Computed values

When a slab cut parallel to the (110) plane of RuTaZr (about 11 Å thick, with Co for the outermost Ru) is calculated with PBEsol, the average nearest-neighbor distance is 2.596 Å, the distance between the outermost atomic planes is 9.206 Å and the shortest interatomic distance between a substituted site and the remainder of the film is 2.426 Å. We ran PBEsol on a (110) slab of Al5GaFe4 (space group P4/mmm, tetragonal) (4.1 Å film) and found that its average nearest-neighbor distance is 2.518 Å, its film thickness measured between the outermost atomic centers is 2.941 Å and its shortest interatomic distance is 2.472 Å. We ran r2SCAN on a (010) slab of Ag3PtMg2O6 (space group C2/m, monoclinic) (13.8 Å film) and found that its average nearest-neighbor distance is 2.012 Å, its film thickness measured between the outermost atomic centers is 12.15 Å and its shortest interatomic distance is 1.958 Å. We ran PBEsol on a (001) slab of Pt2Co (space group Cmcm, orthorhombic) (5.7 Å film) and found that its average nearest-neighbor distance is 2.583 Å, its film thickness measured between the outermost atomic centers is 3.784 Å and its shortest interatomic distance is 2.506 Å. When a (110) slab of Co8Ti (space group I4/mmm, tetragonal) (10.5 Å film) is calculated with r2SCAN (remark: doubtful), the average nearest-neighbor distance is 2.447 Å, the film thickness measured between the outermost atomic centers is 8.958 Å and the shortest interatomic distance is 2.402 Å. When the (11-20) surface of YPt2Ge (space group P63/mmc) (10.8 Å film) is calculated with r2SCAN, the average nearest-neighbor distance is 2.635 Å, the film thickness measured between the outermost atomic centers is 8.638 Å and the shortest interatomic distance is 2.515 Å. We ran r2SCAN on a (010) slab of ZnRhCa (space group Pnma, orthorhombic) (8.7 Å film) and found that its average nearest-neighbor distance is 2.609 Å, its film thickness measured between the outermost atomic centers is 6.745 Å and its shortest interatomic distance is 2.416 Å. When a (11-20) slab of Sc2YN (space group R-3m, rhombohedral) (8.1 Å film) is calculated with r2SCAN, the average nearest-neighbor distance is 2.430 Å, the film thickness measured between the outermost atomic centers is 7.052 Å and the shortest interatomic distance is 2.026 Å.